Calculations on the recoil ejection of F from the surface of rearranged form of fluorinated wurtzite ZnO(10-10), with F (primary knock-on atom F, 1.93 Å deeper than the outermost atom, 3 F–Zn bonds to the slab, directed along the normal toward vacuum, 1.34 nm² cell, 0 K) with r2SCAN+rVV10 on r2SCAN geometries (remark: not checked against measurements) yield an energy required to fully detach neutral F without re-optimisation of any atomic positions of 6.33 eV.

Calculations on the recoil ejection of WF2 from the surface of F/W(110) at a coverage of 4.7 atoms/nm² (kick along the outward normal to the group WF2 as a whole with ligands that it shared with its neighbours, which has 10 W-W and 3 F-W bonds to the surface and whose W lies 1.52 Å below the highest atom, 0.85 nm² cell at 0 K) with r2SCAN+rVV10 on r2SCAN geometries (remark: the same calculation in r2SCAN missed its lab check on differences between elements' cohesive energies) yield an unrelaxed removal energy of neutral WF2 (all atoms fixed) of 13.54 eV.

With r2SCAN+rVV10 on r2SCAN geometries, we obtain for the recoil ejection of AlF from the surface of AlN(0001) with an F to top-Al ratio of 3:4 (outward normal recoil on the AlF moiety as a whole, bridging ligands shared with neighbours included, surface coordination 3 Al-N/1 F-Al, Al 1.81 Å down from the highest atom, 1.00 nm² surface cell, 0 K) (remark: not checked against measurements) an unrelaxed removal energy of neutral AlF (all atoms fixed) of 10.35 eV.

Calculations on the recoil ejection of HfF from the surface of reconstructed bare m-HfO2 (001), with O swapped for 2 F at 0.9 nm⁻² (outward normal recoil on the HfF moiety as a whole, bridging ligands shared with neighbours included, surface coordination 6 Hf-O/1 F-Hf, Hf 1.42 Å down from the highest atom, 1.06 nm² surface cell, 0 K) with DFT-r2SCAN (remark: not checked against measurements) yield an unrelaxed removal energy of neutral HfF (all atoms fixed) of 23.12 eV.

Calculations on the recoil ejection of Cl from the surface of (100) face of Si0.5Ge0.5, 2×1 reconstructed and covered with one hydrogen per dimer atom, after gaining 3.3 HCl units per square nanometer (chlorine at the very top of the slab, attached through 1 Cl–Si bond, recoiling perpendicularly outward, 0 K, 1.22 nm² cell) with PBEsol on r2SCAN geometries (remark: not checked against measurements) yield an energy required to fully detach neutral Cl without re-optimisation of any atomic positions of 4.69 eV.

With r2SCAN+rVV10 on r2SCAN geometries, we obtain for the recoil ejection of Cl from the surface of bare MgO(100) modified by 2:1 Cl-for-O replacement (0.7/nm²) (outermost Cl atom with 2 Cl-Mg bonds to the surface, recoil along the outward surface normal, 1.41 nm² cell, 0 K) (remark: not checked against measurements) an energy required to fully detach neutral Cl without re-optimisation of any atomic positions of 5.42 eV.

Calculations on the recoil ejection of GeHCl2 from the surface of initially bare Ge(100), with buckled dimers (p(2×2)), then modified (added HCl: 6.3 per nm²) (kick along the outward normal to the group GeHCl2 as a whole, which has 1 Ge-Ge bond to the surface and whose Ge lies 1.80 Å below the highest atom, 1.28 nm² cell at 0 K) with RPBE on r2SCAN geometries (remark: the same calculation in r2SCAN missed its lab check on differences between elements' cohesive energies) yield an unrelaxed removal energy of neutral GeHCl2 (all atoms fixed) of 1.60 eV.

With r2SCAN+rVV10 on r2SCAN geometries, we obtain for the recoil ejection of Si from the surface of F/SiO2(101) (α-cristobalite, F coverage 4.9 nm⁻²) (primary knock-on atom Si, 2.44 Å deeper than the outermost atom, 4 Si–O bonds to the slab, directed along the normal toward vacuum, 1.63 nm² cell, 0 K) (remark: not checked against measurements) an energy required to fully detach neutral Si without re-optimisation of any atomic positions of 21.75 eV.

Calculations on the recoil ejection of Ga from the surface of clean GaSb(110) (primary knock-on atom Ga, 0.77 Å deeper than the outermost atom, 3 Ga–Sb bonds to the slab, directed along the normal toward vacuum, 1.58 nm² cell, 0 K) with HSE06 on r2SCAN geometries (remark: not checked against measurements) yield an energy required to fully detach neutral Ga without re-optimisation of any atomic positions of 4.99 eV.

With r2SCAN+rVV10 on r2SCAN geometries, we obtain for the recoil ejection of Hf from the surface of clean HfN(100) (primary knock-on atom Hf, 0.14 Å deeper than the outermost atom, 5 Hf–N bonds to the slab, directed along the normal toward vacuum, 0.82 nm² cell, 0 K) (remark: not checked against measurements) an energy required to fully detach neutral Hf without re-optimisation of any atomic positions of 9.90 eV.

With PBEsol on r2SCAN geometries, we obtain for the recoil ejection of AlCl from the surface of Cl/Al(111) at a coverage of 1.2 atoms/nm² (kick along the outward normal to the group fragment of 1 Al and 1 Cl as a whole, which has 6 Al-Al bonds to the surface and whose Al lies 2.18 Å below the highest atom, 0.83 nm² cell at 0 K) (remark: the same calculation in r2SCAN missed its lab check on differences between elements' cohesive energies) a frozen-atom removal energy (to take neutral fragment of 1 Al and 1 Cl far away with every atom frozen) of 2.56 eV.

With PBEsol on r2SCAN geometries, we obtain for the recoil ejection of F from the surface of F/Mo(110) at a coverage of 10.7 atoms/nm² (outermost F atom with 2 F-Mo bonds to the surface, recoil along the outward surface normal, 0.84 nm² cell, 0 K) (remark: the same calculation in r2SCAN missed its lab check on differences between elements' cohesive energies) an energy required to fully detach neutral F without re-optimisation of any atomic positions of 5.51 eV.

Calculations on the recoil ejection of O from the surface of bare α-MoO3(010) (kick along the outward normal to the O atom, which has 2 O-Mo bonds to the surface and lies 1.95 Å below the highest atom, 1.29 nm² cell at 0 K) with HSE06 on r2SCAN geometries (remark: not checked against measurements) yield an energy required to fully detach neutral O without re-optimisation of any atomic positions of 6.65 eV.

With PBEsol on r2SCAN geometries, we obtain for the recoil ejection of MoF from the surface of monolayer MoS2 with an areal density of 2.9 nm⁻² of F substituted on the S sublattice (kick away from the surface along its normal, on MoF as a whole incl. bridging ligands, 3 Mo-S, 2 Mo-F and 1 F-Mo anchoring bonds, Mo 1.51 Å below the topmost atom, 1.40 nm² cell, 0 K) (remark: not checked against measurements) an unrelaxed removal energy of neutral MoF (all atoms fixed) of 9.63 eV.

Calculations on the recoil ejection of H from the surface of initially bare β-Si3N4(10-10), then modified (added HF: 0.8 per nm²) (1.32 nm² slab at 0 K, H launched along the outward normal from 1.33 Å below the top atom, 1 bond to substrate N) with DFT-r2SCAN (remark: not checked against measurements) yield an energy required to fully detach neutral H without re-optimisation of any atomic positions of 4.23 eV.

Calculations on the recoil ejection of Br from the surface of initially bare amorphous InGaZnO4, then modified (added HBr: 3.4 per nm²) (kick along the outward normal to the Br atom, which has 1 Br-In bond to the surface and is outermost, 1.16 nm² cell at 0 K) with PBEsol on r2SCAN geometries (remark: not checked against measurements; a learned potential made the glass) yield an energy required to fully detach neutral Br without re-optimisation of any atomic positions of 3.66 eV.